## GaAl4BN6 in #8
PBEsol+D3(BJ) results
average electron effective mass: 0.32 m_e

## BaPb3F8 in #221
r2SCAN meta-GGA results
average electron effective mass: 1.04 m_e